Compound & Space group & Theory & Remark & Highest phonon wavenumber at q = 0 (without LO–TO splitting) [cm⁻¹] \\
\hline
Rb2CdGe4 & Imm2 & r2SCAN+rVV10 & without LO-TO splitting & 270 \\